Calculated properties

| Formula | Theory | Remark | Standard deviation σ over sites neighbouring voids of the smallest energy barrier for N$_2$ to reach another site in one jump in the 0 charge state [eV] |
|---|---|---|---|
| interstitial N$_2$ molecule in a-InGaZnO of composition In:Ga:Zn = 1:2:1 | HSE06 | a learned potential made the glass; not checked against measurements; a lower hop is often missed; one hop doesn't show how mobile it is | 0.91 |
| an interstitial N2 molecule in amorphous Ga-Zn oxide (Ga:Zn = 1:2) | HISS | a learned potential made the glass; not checked against measurements; a lower hop is often missed; one hop doesn't show how mobile it is | 0.48 |